First-principles data

Crystal; Symmetry; System; Theory; Remark; Result
rutile GeO₂; No. 136; vanadium substituting for germanium, q = +1; DFT-r2SCAN; such values missed their lab check; "initial-state O 1s core-level binding energy shift relative to the pristine crystal, averaged over 2 atoms at 1.9 Å from the defect center (lower value of 2 inequivalent site types at that distance) 0.59 eV; mean O 1s BE shift vs. defect-free bulk in the initial-state approximation (4 atoms 1.9 Å from the defect centre, higher-valued of 2 groups at this distance) 0.81 eV; mean initial-state Ge 2p binding energy shift of 2 atoms at 2.9 Å from the defect centre, relative to the pristine crystal 0.48 eV; initial-state O 1s core-level binding energy shift relative to the pristine crystal, averaged over 4 atoms at 3.4 Å from the defect center (lower value of 2 inequivalent site types at that distance) 0.29 eV; mean O 1s BE shift vs. defect-free bulk in the initial-state approximation (3 atoms 3.4 Å from the defect centre, higher-valued of 2 groups at this distance) 0.39 eV"
monoclinic HfO2; P21/c; In on Hf's site next to Nb on Hf's site, charge 0; DFT-r2SCAN; such values missed their lab check; "initial-state O 1s core-level shift ΔE_B with respect to the perfect crystal for the atom at 1.2 Å from the defect centre 0.64 eV; initial-state O 1s core-level shift ΔE_B with respect to the perfect crystal for the atom at 1.4 Å from the defect centre 0.02 eV; initial-state O 1s core-level shift ΔE_B with respect to the perfect crystal for the atom at 2.5 Å from the defect centre -0.26 eV; initial-state O 1s core-level shift ΔE_B with respect to the perfect crystal for the atom at 2.7 Å from the defect centre 0.32 eV; initial-state O 1s core-level shift ΔE_B with respect to the perfect crystal for the atom at 2.8 Å from the defect centre -0.09 eV; initial-state O 1s core-level shift ΔE_B with respect to the perfect crystal for the atom at 2.9 Å from the defect centre 0.35 eV"
monoclinic ZrO₂; -; pair made of hydrogen in an interstitial position and tantalum substituting for zirconium, q = 0; DFT-r2SCAN; such values missed their lab check; "initial-state ΔE_B(O 1s), defective minus perfect crystal, for a single atom 1.9 Å from the defect centre (lower signed value of 2 site types there) 0.09 eV; O 1s BE(defective) − BE(pristine), initial state only, single atom, higher-valued of 2 kinds of site at 1.9 Å from the defect centre 0.25 eV; initial-state O 1s core-level shift ΔE_B with respect to the perfect crystal for the atom at 2.0 Å from the defect centre 0.40 eV; initial-state O 1s core-level shift ΔE_B with respect to the perfect crystal for the atom at 2.1 Å from the defect centre 0.01 eV; initial-state O 1s core-level shift ΔE_B with respect to the perfect crystal for the atom at 2.8 Å from the defect centre 0.06 eV; initial-state O 1s core-level shift ΔE_B with respect to the perfect crystal for the atom at 2.9 Å from the defect centre 0.00 eV"